DFT results

- monoclinic K<sub>2</sub>CdBr<sub>2</sub>Cl<sub>2</sub> (space group C2/m): HSE06 (remark: without LO-TO splitting) highest optical phonon frequency at Γ 232 1/cm
- monoclinic Ge (space group P2<sub>1</sub>/m): HSE06 theoretical energy gap 0.42 eV
- orthorhombic SrAg<sub>2</sub>SnGe (space group Imm2): PET-OMat-S (machine-learned potential) shear modulus (VRH average) 23.12 GPa, Hill-averaged Young's modulus 60.07 GPa, Poisson's ratio ν<sub>H</sub> in the Hill approximation 0.299, polycrystalline longitudinal sound velocity 3.443 km/s, isotropic aggregate V<sub>S</sub> 1.843 km/s, elastic Debye temperature θ<sub>D</sub> 212.0 K
- tetragonal AgCuCdGeS<sub>4</sub> (space group I-4): HISS+SOC theoretical minimum direct energy gap 2.002 eV
- monoclinic Hg<sub>2</sub>Ge<sub>2</sub>Sb<sub>3</sub>As (space group C2): N12 enthalpy of formation 0.08 eV per atom
- NaCl-type ScSe, (001) in-plane biaxial strain of +2%: r²SCAN lowest Γ-point phonon frequency excluding acoustic modes (imaginary reported as negative) 206.7 1/cm
- monoclinic Ba<sub>3</sub>SrAg<sub>4</sub>Se<sub>6</sub> (space group Cm), (100) in-plane biaxial strain of -1%: PBEsol (remark: without LO-TO splitting) highest optical phonon frequency at Γ 178 1/cm
- cubic WMnMoAl (space group F-43m), same cell size and shape as WMnFeAl: SCAN net magnetization 0.49 Bohr magnetons per atom